Calculations on Ga_Si at the C core of the 30° Shockley partial dislocation in SiC [F-43m] (Burgers vector 1/6⟨112⟩, line along ⟨110⟩, glide plane (111), core structure: glide set, with its core atoms paired along the line, one defect per 12.3 Å of line) with HSE06 on r2SCAN geometries (remark: not checked against measurements) yield an equilibrium charge state q at the dislocation core for EF = E_VBM + Eg/2 of -1 e, an equilibrium charge state q in the bulk for EF = E_VBM + Eg/2 of -1 e, an ε(0/-1) − E_VBM,bulk at the core of 0.90 eV and a Fermi level above the bulk VBM at which the defect in the bulk changes between charge states 0 and -1 of 0.25 eV.